First-principles data

r2SCAN+D4 predicts that rhombohedral SbAs (R-3m, no. 166) has a K_0 of 41 GPa.